formula & space group & case & functional & remark & average electron effective mass [m_0] & experimental value \\
\hline
trigonal CsRbZrF6 & P-3m1 & -0.75% uniaxial strain along [1-100] & DFT-r2SCAN & doubtful: the result may have an error that comes from the set-up or the analysis & 4.65 & - \\
rhombohedral ordered Sc0.5In0.5N & R-3m & - & TPSS & - & 0.69 & - \\
tetragonal Rb6BiAs & P4/mmm & at 4.5 GPa & DFT-PBEsol & - & 0.12 & - \\
hexagonal diamond (carbon) & - & at 8 GPa & LDA (VWN) & - & 0.37 & C (diamond, Fd-3m) at ambient pressure: electron mass = 0.386 m_e (single crystal, conductivity, time-resolved cyclotron resonance) \\
Ge5HfN8 & I-4 & - & DFT-PBE & - & 0.23 & - \\
cubic ordered ZnTe0.75S0.25 & P-43m & -1.6% biaxial strain in the (001) plane & DFT-PBE & doubtful & 0.12 & - \\
hexagonal Ca3Li3SbPAs & P-6 & - & DFT (LDA) & - & 0.28 & - \\
NaLiH2 & P4/mmm & +2% biaxial strain in the (001) plane, other dimensions held & DFT-r2SCAN & - & 0.48 & - \\
hexagonal MoSeTe & P-6m2 & - & rev-vdW-DF2 & - & 0.70 & - \\
pyrite-type magnesium ditelluride & - & +3% biaxial strain in the (111) plane & WC & doubtful & 0.48 & - \\
rhombohedral ordered AlAs0.5Sb0.5 & R3m & - & DFT-PBEsol & - & 0.10 & - \\
trigonal LuBiGa2O6 & P-3m1 & - & r²SCAN+rVV10 & - & 0.40 & - \\
trigonal ordered Mg0.25Cd0.25Zn0.5S & P3m1 & - & WC & - & 0.17 & - \\
α-SnCN2H5I3 & Amm2 & +1.5% uniaxial strain along [010] & DFT (LDA) & - & 0.09 & - \\
trigonal ordered InSe0.25S0.75 & P3m1 & - & DFT-r2SCAN & - & 0.15 & - \\
In5P2As3 & Imm2 & - & DFT-r2SCAN & - & 0.03 & - \\
rhombohedral LaLuAl2O6 & R3 & -0.5% biaxial strain in the (0001) plane & DFT-PBE & doubtful & 5.41 & - \\
cubic Rb2NaAlF6 & Fm-3m & on the lattice of K2NaAlF6 & PBE+D3(BJ) & - & 0.48 & - \\
AlScO3 & Pm-3m & - & DFT-PBE & - & 0.63 & - \\
trigonal ordered Sn0.5Si0.5C & P3m1 & -3% uniaxial strain along [0001] & DFT-PBEsol & - & 0.39 & - \\
tetragonal LuYAl2O6 & P4/mmm & - & WC & - & 0.45 & - \\
K2PtCl4 & P4/mmm & - & DFT-PBEsol & - & 0.86 & - \\
tetragonal strontium lanthanum gallate (SrLaGaO4) & I4mm & +1.5% biaxial strain in the (110) plane & PBE+D3 & - & 0.72 & - \\
monoclinic ordered Zr0.5Hf0.5O2 & P2/c & on the lattice of ZrTiO4 & DFT-PBE & - & 0.65 & - \\
Ge2SbS2I3 & Cmcm & at 1 GPa & DFT (LDA) & - & 0.20 & - \\
orthorhombic ordered K1.5Li0.5ZnS2 & Imm2 & at 5 GPa & GLLB-SC & - & 0.35 & - \\
ilmenite-type MnNiO3 & R-3 & - & DFT-r2SCAN & not the ground state & 1.74 & - \\
monoclinic H4MnO2Br2 & C2/m & +3% uniaxial strain along [010], other dimensions held & DFT-PBEsol & not the ground state; doubtful & 1.98 & - \\
MgPb4Se3Te2 & Cm & - & DFT (LDA) & doubtful & 0.20 & - \\
monoclinic In2GeSiO7 & Cm & - & DFT-PBEsol & - & 0.29 & - \\
tetragonal ordered Ga0.4Al0.6As & I-4m2 & at 6 GPa & DFT-r2SCAN & doubtful & 0.33 & - \\
monoclinic K2MgHfO4 & C2/m & - & revPBE & - & 0.79 & - \\